Calculated properties

Compound	Case	Method	Remark	¹⁷O QCC (C_Q) [MHz]
amorphous indium gallium oxide with an atomic In:Ga ratio of 2:1	O atom (bonded to 3 In and 1 Ga; to 2 In and 1 Ga without the defect; 2.34 Å from the defect) at an O vacancy with one H 4.3 Å away (charge -1; as H on metal; the missing O was bonded to 2 In and 1 Ga; the metals nearest to the vacant site are In at 1.8 Å, In at 2.0 Å, In at 2.2 Å, In at 2.3 Å and In at 3.8 Å)	HSE06 on r2SCAN geometries	such values missed their lab check; a learned potential made the glass; it may ionize in a larger cell; metals trap two of the electrons, and in HSE06 such forms are almost never as stable as charge +1; the sign means little, as η is near 1	-2.89